Simulation summary

Au8Ag3 (C2/m) by optB86b-vdW (remark: doubtful: it includes the strain energy of another functional's geometry) → heat of formation -0.05 eV/atom
Bi2SbS2 (C2/m) by DFT-LDA (remark: doubtful: it includes the strain energy of another functional's geometry) → heat of formation -0.24 eV/atom